r2SCAN+rVV10//rev-vdW-DF2 run on H loss from cyclo[CCH₂CH₂CHCHCH₂CHCH]* to the surface, giving cyclo[CCH₂CH₂CHCCH₂CHCH]* + H*, on Rh(100) (remark: not checked against measurements) finished: reaction energy for separately adsorbed reactants and products = -0.29 eV